formula	space group	system	functional	remark	result	experiment
Sc6Ni12IrPt3Si7	R3m	-	r²SCAN	-	shear modulus 81 GPa; Young's modulus 211 GPa	-
Cr3Ir2Au2	I4/mmm	(001) surface	r²SCAN	-	surface energy 0.87 J/m2	-
alpha-indium monochloride	P213	(110) slab	r²SCAN+rVV10	-	ionization energy 5.21 eV	-
Al4 Li1 Pd2	R-3m	-	r²SCAN	-	mean surface energy of the equilibrium shape 1.29 J/m²; share of the equilibrium shape on its main form of face 19 %; flatness of the equilibrium shape 1.12; elongation of the equilibrium shape 1; sphericity of the equilibrium shape 0.96; formation energy of a 5 nm particle -0.512 eV per atom	-
Bi1 O6 Sc1 Sn1	P42nm	-	HSE	-	computed least direct gap 2.38 eV; computed band gap with spin-orbit coupling 2.42 eV	-
Al6 Mg9 Na8 P16 Si1	P1	-	the study of doping limits (r²SCAN, against HSE06's band edges)	-	p-type doping limit above the valence-band top 0.92 eV; n-type doping limit below the conduction-band bottom 1.06 eV; lower doping limit 0.92 eV	-
YNbN2	P63/mmc	(0001) surface	r²SCAN	-	surface energy 2.68 J/m2	-
Rb2CeS3	C2/m	-	HSE	-	computed band gap 2.22 eV	-
Al4 In1 N5	I-4	-	r²SCAN	-	bulk modulus 195 GPa	-
nickel(II) tellurite	R-3	(0001) slab, slab: large	the study of adsorption in HSE06 (starting from r²SCAN's structures)	-	adsorption energy of OH by HSE06 2.16 eV	-
Th1 Zr2	P6/mmm	(11-21) slab	r²SCAN+rVV10	perhaps lowered by a distortion	surface energy 1.79 J/m2	-
Li2O	Pnma	-	r²SCAN	-	shear modulus 50 GPa; Young's modulus 125 GPa	Li2O (Fm-3m): Young's modulus 140 GPa (ceramic)
N3 Sb12 Sn1 Ti1 Zr19	Cm	-	r²SCAN	-	bulk modulus 112 GPa	-
Ni1 P8 W1	P-31c	(11-20) slab, spin polarization neglected	r²SCAN	-	surface energy 1.14 J/m2	-
Ge1 O6 Pd1 Te1	P312	-	r²SCAN	-	largest atomic moment 1.36 μB; magnetisation 0.00 T; lead of parallel spins over the best other order -42 meV per magnetic atom	-
Ni5 Te2 Zn1	I4/mmm	-	r²SCAN	the magnetic order is undecided	largest atomic moment 0.19 μB; magnetisation 0.00 T; size of the spin polarisation at Fermi level 0.00 %; lead of parallel spins over the best other order 0.0 meV per magnetic atom	-
O32 Sb12 Ta3 V1	P1	-	r²SCAN	-	volume 13.2 Å³/atom	-
B5 S3 Se2	R-3m	-	r²SCAN+rVV10	-	density 3.47 g/cm³; energy above competing phases 37 meV/atom; cohesive energy 4.97 eV/atom	-
Cu3 Li1 Pt5	P-3m1	-	GGA-PBEsol	-	bulk modulus 213 GPa	-
Al8 Cu6 La1 O24 Tl1	Pm-3	neutral V(O), in the oxygen-rich limit	r²SCAN	-	formation energy 2.54 eV	-
Cd1 Fe15 Ge7 Mg1 O32	R3m	-	r²SCAN+U	-	computed band gap 0.08 eV	-
Ir3ZnGa2	P-3m1	-	r²SCAN	-	net magnetic moment 0.00 μB/atom	-
wurtz-stannite Cu2MgSiSe4	-	-	HSE	-	computed least direct gap 2.10 eV; computed band gap with spin-orbit coupling 2.07 eV	-
Li1 V4 Zn3	C2/m	(001) slab, slab: large	RPBE	-	adsorption energy of O by RPBE -0.28 eV	-